With PBE0-D3(BJ)//ωB97X-D3(BJ), we obtain for gaseous Rh(NH2)2F4 (remark: the doublet is spin-contaminated, so the true gap may be twice this) an energy of the doublet relative to the quartet of 43.0 kJ/mol.